Simulation summary

Task: estimate the r²SCAN result for tetragonal LaNiSi [I4₁md] (on the lattice of SmNiSi).
Answer: DOS near E_F (about ±0.2 eV) 0.717 states/eV per atom